First-principles data

Task: estimate the r²SCAN+rVV10 result for monolayer SnS2 on Mg(0001) (remark: the sheet didn't stay whole).
Answer: rigid work of separation 9.090 J m⁻², monolayer–substrate separation 0.535 angstrom, work function Φ of the contact 3.866 eV and change in vacuum level upon adsorption of the 2D material 0.587 eV

Q: What does r²SCAN+rVV10 give for the Zr (0001)/1L-GaTe junction (remark: the sheet didn't stay whole)?
A: The rigid work of separation is 3.379 J m⁻², the monolayer–substrate separation is 2.278 angstrom, the work function Φ of the contact is 4.348 eV and the change in vacuum level upon adsorption of the 2D material is 0.185 eV.